A Ga atom (bonded to 4 O; 3.33 Å from the defect) at interstitial H (charge -1; as H on metal; nearest metals Ga at 1.5 Å, Ga at 3.3 Å, Zn at 3.3 Å, Ga at 3.3 Å and Ga at 3.4 Å) in a-Ga-Zn-O (cation ratio Ga:Zn = 2:1) was studied in DFT (r2SCAN) (remark: not checked against measurements; a learned potential made the glass; usually not the lowest form at this charge; includes a lasting rearrangement of the glass; without the cell's charged background, about 0.2 eV higher per unit of positive charge; with the core hole its sign may differ), where its initial-state Ga 1s binding energy relative to the average for gallium in the defect-free film equals -0.44 eV and its ΔEB(Ga 1s, initial state) with respect to the same site in the defect-free cell equals -0.14 eV. A Ga atom (bonded to 6 O; 3.44 Å from the defect) at an O vacancy holding two H (charge 0; as two H on metals; the missing O was bonded to 3 Ga; nearest metals Ga at 1.8 Å, Ga at 1.9 Å, Ga at 2.0 Å, Ga at 2.8 Å and Ga at 3.2 Å) in Ga2O3 in the amorphous phase was studied in DFT (r2SCAN) (remark: not checked against measurements; a learned potential made the glass; with the core hole its sign may differ), where its initial-state Ga 1s binding energy relative to the average for gallium in the defect-free film equals -0.64 eV and its ΔEB(Ga 1s, initial state) with respect to the same site in the defect-free cell equals -0.03 eV.